Simulation summary

Compound	Symmetry	experiment	Functional	Modulus of rigidity [GPa]	Tensile modulus [GPa]
Mg2NbN3	No. 36	-	r2SCAN	52	137
Y2MgZrO6	No. 146	-	r2SCAN	69	179
Fe7(BF4)2F18	P-1	-	r2SCAN+U	38	76
BeSiN2	No. 115	-	r2SCAN	193.9	461
Ir2O3	R-3c	-	r2SCAN	102.7	273
Bi2ZnTiO6	No. 8	-	r2SCAN+D4	21	51
Mn2CoB	No. 12	-	r2SCAN	95	231
YThCo3	Immm	-	r2SCAN	22	62
NaYAu2As2	No. 58	-	r2SCAN+rVV10	36	93
Ge2TcO6	No. 60	-	r2SCAN	120	311
rutile NiF2	No. 136	shear modulus 45.9 GPa	r2SCAN+U	43	117
monoclinic SrC2	-	-	r2SCAN+rVV10	17	46
Ti2Mn2FeSn	P-3m1	-	r2SCAN	56	139
WOsIr	No. 141	-	PBEsol	212	536
Fe2SiO5	No. 141	-	r2SCAN	84	221
Ti2MoFe6	P-3m1	-	r2SCAN	63	166
ZnNi3FeRuO8	No. 160	-	r2SCAN+U	63	170
Mn3PdF8	No. 148	-	r2SCAN+U	38	102
Fe8Ti3O18	No. 12	-	r2SCAN+U	55	146
Lu2FeCoC2	P-4m2	-	r2SCAN	71	181
OsSb2O6	No. 15	-	r2SCAN	70	170
TaWCo4B2	Amm2	-	r2SCAN	157	396
Cr3WO6	R-3	-	r2SCAN+U	94	238
YMn2SnSi	I4mm	-	r2SCAN	51	124